DFT results

## HfZn in Cmcm
DFT (PBEsol) results
density: 11.43 g/cm³
energy above competing phases: 25 meV/atom
states at Fermi level: 0.87 per eV per atom

## VRh4Zn5 in Cmmm
r2SCAN meta-GGA results
formation energy: -0.45 eV/atom

## ordered Mg0.5Cd0.5Se0.375S0.625 in P-4m2, (118) face
r2SCAN meta-GGA results
surface energy: 0.51 J/m2

## Mg2Ag3Ga in Cmmm, (001) surface
r2SCAN meta-GGA results
work function: 4.25 eV

## Ti7GeO16 in Cm, (001) face
r2SCAN meta-GGA results
surface energy: 0.71 J/m2

## Pd2Pt5Hg2Bi4Te2 in R-3m
r2SCAN meta-GGA results
formation energy: -0.22 eV/atom

## BaBi6O4(PO4)4 in P-1, (001) surface
HSE06, as a correction to r2SCAN results
electron affinity by HSE06: 1.84 eV
ionisation energy by HSE06: 6.72 eV

## Ta10Te5Se13 in Cm
r2SCAN+rVV10, for its lowest face results
surface energy: 0.39 J/m²
work function: 4.86 eV

## Mn8CoNiPt6 in Fmm2
r2SCAN meta-GGA results
largest atomic moment: 3.96 μB
magnetisation: 0.03 T
size of the spin polarisation at Fermi level: 76 %
lead of parallel spins over the best other order: -45 meV per magnetic atom

## Ga2TiO5 in Pnma
HSE06 hybrid DFT results
calculated band gap: 3.04 eV

## Ba5BeB2N6 in P4/mmm, (100) face
r2SCAN+rVV10 results
surface energy: 0.77 J/m2

## FeCo3Pt2 in P2/c
r2SCAN meta-GGA results
formation energy: -0.12 eV/atom

## K2La2Se3 in R-3m
r2SCAN+rVV10 results
shear modulus: 7 GPa
Young's modulus: 19 GPa

## Li2TeO4 in R-3c
r2SCAN meta-GGA results
bulk modulus: 89 GPa

## spinel CdCr2O4, (100) face
RPBE results
remark: on (100), C next to Cd, O to Cr
energy of CO2's fragments side by side in RPBE: 1.17 eV

## Nb4Mo10P7S14 in P-6
r2SCAN+rVV10 results
bulk modulus: 74 GPa

## BiMg6ScO9 in P21/m
r2SCAN+U results
density: 4.52 g/cm³

## Lu2InSi2 in Pbam, (110) face
r2SCAN meta-GGA results
surface energy: 0.91 J/m2

## Y5Tl2B8 in R-3m, (0001) face
r2SCAN meta-GGA results
remark: on the Y side of (0001), next to Y
energy of H2's fragments side by side in r2SCAN: -2.04 eV

## Hf2TaC3 in C2/m
r2SCAN meta-GGA results
formation energy: -0.99 eV/atom

## CsNi16Al10Te2 in P4/mmm
r2SCAN meta-GGA results
shear modulus: 44 GPa
Young's modulus: 115 GPa

## Pb21V7O27(PO4)7Te in R3
HSE06 hybrid DFT results
calculated least direct gap: 3.32 eV

## Ca12Mg5AuIr6O36 in P-1
r2SCAN meta-GGA results
formation energy: -2.21 eV/atom

## Ba2Mg4Pt2Cu7 in R-3m
r2SCAN meta-GGA results
calculated band gap: 0.00 eV